| Formula | Space group | System | Method | Remark | Result |
|---|---|---|---|---|---|
| BiIn$_2$Te$_3$ | Immm | sulfur interstitial | r2SCAN+rVV10 | - | E$_b$ of one added S atom -0.89 eV; excess volume of the cell with one added S atom over the pristine cell 37.1 Å3; Δμ$_{tot}$ of the cell upon incorporation of a single S atom 0.00 μB |
| Ba$_{24}$BiSc$_{23}$O$_{60}$ | Pm | - | r2SCAN | - | volumetric mass density 5.37 g/cm3; energy above the convex hull of competing phases 23 meV per atom; cohesive energy of the solid 6.27 eV atom⁻¹ |
| Ca$_8$WMo$_{15}$O$_{32}$ | C2 | - | r2SCAN+U | - | net magnetization 0.00 μB/atom |
| CaNdMnTiO$_6$ | Pc | - | r2SCAN | 4f levels left out | theoretical band gap E$_g$ 0.12 eV |
| Sc$_3$Zr | Pm-3m | - | r2SCAN | - | mean atomic volume 24.2 Å3/atom |
| Cr$_6$CN$_2$ | P-31m | - | r2SCAN | - | maximum atomic magnetic moment μ$_{max}$ 1.93 μB; magnetization 0.00 T; Fermi-level spin polarization magnitude 0.00 %; ferromagnetic stabilization energy relative to the lowest competing magnetic order -181 meV per magnetic atom |
| wurtz-stannite Cu$_2$HgSiS$_4$ | - | - | r2SCAN+rVV10 | - | ΔE$_f$ -0.50 eV atom⁻¹ |
| Y$_2$PtS | Cmcm | neutral sulfur vacancy | r2SCAN | - | ΔM$_{tot}$ per vacancy 0.00 μB |